DFT results

Within r2SCAN meta-GGA, a (11-20) slab of Al2 Mg3 Pd4 (P-3m1, #164) (8.7 Å film) is found to have an E_vac − EF of 4.21 eV. Within r²SCAN+rVV10, the (001) surface of Pd2In (Pnma) (12.4 Å film) is found to have an electronic DOS in a window of about ±0.2 eV centered on the Fermi energy of 0.342 states/eV per atom. CuAg3N4C4O4 (P-1) was studied in HSE06+D3(BJ), where its theoretical energy gap equals 3.33 eV. Within r²SCAN+D3(BJ), a two-dimensional crystal of S2 Se4 Zr3 (C2/m, #12) (3 layers) is found to have a cleavage energy of 0.37 J m⁻². Within r2SCAN meta-GGA, a (100) slab of Ni2 Pt1 Zr2 (P4/mbm, #127) (10.3 Å film) is found to have an average nearest-neighbor distance of 2.534 angstrom, a film thickness (nucleus to nucleus) of 8.832 angstrom and a minimum interatomic distance of 2.401 angstrom. Al2 Ga1 Ge1 La2 (P-6m2, #187) was studied in optB88-vdW, where its electronic DOS in a window of about ±0.2 eV centered on the Fermi energy equals 0.455 states/eV per atom. The V_O^0 defect (site 3 of 4) in Bi1 H1 O6 Se2 (Cmc21, #36) (60-atom cell) was studied in TASK, where its theoretical maximum bandgap in the neighbourhood of the Fermi energy equals 3.079 eV and its theoretical energy gap between occupied and unoccupied states equals 3.079 eV. Within HSE06 hybrid DFT, C5 O1 Zr6 (C2/m, #12) is found to have a volume per atom of 12.7 Å³/atom. The B_Si defect in C2 Si1 Ti1 (P3m1, #156) (1 in 9) was studied in GGA-PBEsol, where its ΔE_sub equals 2.99 eV. Within GGA-PBEsol, the Ge_Al defect (next to 9 Al and 3 Mn) in Al8 Mn5 (R3m, #160) (1 in 16) is found to have an electronic DOS in a window of about ±0.4 eV centered on the Fermi energy of 0.659 states/eV per atom, a spin polarization around the Fermi energy of -12.67 %, a net μ_spin per cell of 2.592 μ_B and a largest local magnetic moment (spin contribution) of 1.100 μ_B. Pt1 Sr1 Zn1 (P63/mmc, #194) was studied in HSE06 hybrid DFT (remark: doubtful), where its electronic DOS in a window of about ±0.4 eV centered on the Fermi energy equals 0.283 states/eV per atom. Within HSE06 hybrid DFT, Hf4 P1 Si1 (P4/mcc, #124) is found to have an electronic DOS in a window of about ±0.4 eV centered on the Fermi energy of 0.290 states/eV per atom. Within GGA-PBEsol, the (10-11) surface of AlB2-type YB2 (P6/mmm) (6.8 Å film) is found to have an E_surf of 1.99 J m⁻². Within r2SCAN meta-GGA, ordered W0.75Mo0.25 (P4/nmm, #129) is found to have an E_f of 0.00 eV per atom. Within GGA-PBEsol, a (100)-oriented film of Mg1 Ni2 Si2 (about 11 Å thick (on the ordered crystal's own axes), with Sc for the outermost Mg) is found to have an electronic DOS in a window of about ±0.2 eV centered on the Fermi energy of 0.546 states/eV per atom. MgY2Se3 (I4/mmm) was studied in DFT-LDA, where its electronic DOS in a window of about ±0.2 eV centered on the Fermi energy equals 0.322 states/eV per atom. Within r2SCAN meta-GGA, a (10-10) slab of Te1 Zn1 (P63mc, #186) (11.1 Å film) is found to have an average nearest-neighbor distance of 2.583 angstrom, a film thickness (nucleus to nucleus) of 10.46 angstrom and a minimum interatomic distance of 2.482 angstrom. The Ba_i^0 defect in ordered Ba0.5Ca0.5Pd5 (Pmmm, #47) (24-atom cell, from the pure elements) was studied in revTPSS (remark: doubtful: it includes the strain energy of another functional's geometry), where its E_form equals 1.30 eV. Within HISS, a (100) slab of Mg2 N2 Zn1 (C2/m, #12) (9.3 Å film) is found to have an ionization potential of 5.49 eV. Within SCAN, ordered Hf0.5Zr0.5S0.5Se1.5 (Cm, #8) (remark: doubtful) is found to have an effective mass of electrons of 0.53 m_e. Within DFT-LDA, the (110) surface of TiMo2 (I4/mmm) (6.6 Å film) is found to have an electronic DOS in a window of about ±0.2 eV centered on the Fermi energy of 1.222 states/eV per atom. Within HSE06 hybrid DFT, a (110) slab of Au1 Cu1 Si1 (F-43m, #216) (4.0 Å film) is found to have a theoretical energy gap of 0.00 eV. The (110) surface of TiMnCoGe (F-43m) (8.1 Å film) was studied in optPBE-vdW, where its largest local magnetic moment (spin contribution) equals 2.606 μ_B. Al1 Co6 Mg3 Si2 (Immm, #71) was studied in r2SCAN meta-GGA, where its transverse wave speed cT in a polycrystalline solid equals 4.439 km/s and its elastic Debye temperature θD equals 648.3 K.